DFT results

crystal  symmetry  system  method  remark  result
WIr2Co  #40  -  BEEF-vdW  -  magnetic moment 0.20 μB per atom
NiCu15  P-6m2  -  r2SCAN meta-GGA  -  K_0 165 GPa
C3H5N3O8  #36  -1.5% biaxial strain in the (001) plane, other dimensions held  HSE06+D3(BJ)  doubtful  electron effective mass m* 5.84 m_0
Cs4F3Br  Pmmm  -  SevenNet-l3i5 (machine-learned potential)  -  E_form -2.42 eV/atom
CoTiN2  #156  -  PET-OMat-S (machine-learned potential)  without LO-TO splitting  highest-frequency Γ mode without LO–TO splitting 633 cm⁻¹
ordered Li0.5Na0.5AlSe2  #121  on the lattice of LiAgAl2Se4  HSE06 hybrid DFT  doubtful  hole effective mass m_h* harmonically averaged over directions 1.235 m_0
CoNi2In  #119  -  r2SCAN meta-GGA  -  magnetic moment 0.62 μB per atom
InGa3Se4  R3m  -  rev-vdW-DF2  -  V/N 26.2 Å3/atom
CrTi2NbN4  #160  -  MACE-MPA-0 (machine-learned potential)  -  lowest optical-branch frequency at the BZ center (negative for an imaginary mode) 109.3 cm⁻¹
Li2TeF6  P312  -  HSE06 hybrid DFT  -  calculated bandgap energy 4.68 eV
W3Pb  #223  +1.5% biaxial strain in the (111) plane  mBEEF  -  density of states within about 0.2 eV of the Fermi energy 0.552 states/eV per atom; E(ε) − E(0) 6.406 meV atom⁻¹; direction-averaged in-plane stress σ_ip (positive for tension) 4.051 GPa
Mg3Al2S5Se  R3  -  DFT (PBEsol)  -  V/N 23.2 Å3/atom